Calculated properties

SevenNet-0 (machine-learned potential) predicts that Zr2CSn MAX phase (space group P63/mmc) has a formation energy of -0.8 eV/atom.
r²SCAN+SOC predicts that AuAg2Pd9 (space group P-3m1) has a formation energy of -0.1 eV/atom.
r2SCAN gives Na2TlInI4 (space group P2/m) a formation energy of -1.2 eV/atom.
HSE06 gives KBC (space group P63/mmc) a formation energy of 0.2 eV/atom.
SevenNet-0 (machine-learned potential) gives NdTeF (space group Cmme) a formation energy of -2.6 eV/atom.
SCAN gives Nb3Ir (space group Pm-3n) a formation energy of -0.6 eV/atom.
MS-B86bl predicts that W3N (space group P6322) has a formation energy of 0.1 eV/atom.
HSE06 predicts that AlInMgO4 (space group Imma) has a formation energy of -2.4 eV/atom.
optB86b-vdW predicts that IrTi2B2 (space group P4/mbm) has a formation energy of -1.0 eV/atom.
r2SCAN gives Pt4La4SbAs3 (space group Imm2) a formation energy of -1.4 eV/atom.
PET-OMat-S+D3(BJ) (machine-learned potential) predicts that ZnAg2GeS3Se (space group Cm) has a formation energy of -0.4 eV/atom.
MS-B86bl gives Sn2C (space group I-4m2) a formation energy of 0.7 eV/atom.
MS2 gives stannite-type SnHgCu2Se4 (remark: doubtful: it includes the strain energy of another functional's geometry) a formation energy of -0.2 eV/atom.
r²SCAN+SOC gives Au2Zr8InMg (space group I4/mmm) (remark: doubtful: it includes the strain energy of another functional's geometry) a formation energy of -0.3 eV/atom.
WC gives W3Ti2TaC3 (space group P3m1) (remark: doubtful: it includes the strain energy of another functional's geometry) a formation energy of -0.5 eV/atom.
r²SCAN+D3(BJ) predicts that Sc2Si (space group P-3m1) has a formation energy of -0.2 eV/atom.
OFR2 predicts that Zr6NiInGa (space group P-6) has a formation energy of -0.4 eV/atom.
PET-OMAD-S (machine-learned potential) gives In5Ga2P7 (space group I-4m2) a formation energy of -0.2 eV/atom.
r2SCAN predicts that GaSb4P2As3 (space group Imm2) has a formation energy of 0.2 eV/atom.
r2SCAN gives Sn2SiGe (space group Imm2) a formation energy of 0.1 eV/atom.
r2SCAN gives PtSrGe3 (space group I4mm) a formation energy of -0.7 eV/atom.
PBEsol+D3 predicts that Mg7HgO8 (space group Pmmm) (remark: doubtful: it includes the strain energy of another functional's geometry) has a formation energy of -2.5 eV/atom.
PET-OMAD-S (machine-learned potential) gives ordered Sc0.6In0.4N (space group Immm) a formation energy of -1.2 eV/atom.
mBEEF gives InCu3 (space group P-6m2) a formation energy of 0.2 eV/atom.
r2SCAN gives Ga2AgCo2 (space group P-3m1) a formation energy of 0.2 eV/atom.
PBEsol predicts that Ga2Ge (space group C2/m) (remark: doubtful: the cells may differ in a second way, such as a distortion that only some of them made, so their differences needn't come from the stated change) has a formation energy of 0.1 eV/atom.
LDA predicts that GaIn5As6 (space group C222) (remark: doubtful: it includes the strain energy of another functional's geometry) has a formation energy of -0.2 eV/atom.
r2SCAN gives TaLa2NaSO5 (space group Pc) a formation energy of -3.1 eV/atom.
PET-OMat-S (machine-learned potential) gives Rh3IrMn2Ta2 (space group Fmmm) a formation energy of -0.5 eV/atom.
BEEF-vdW gives In2LiIr (space group Fm-3m) a formation energy of -0.3 eV/atom.
r²SCAN+D4 predicts that B3Al2P4As (space group R3m) has a formation energy of -0.2 eV/atom.
PBEsol gives Zr3Au3Cu2 (space group P-62m) a formation energy of -0.4 eV/atom.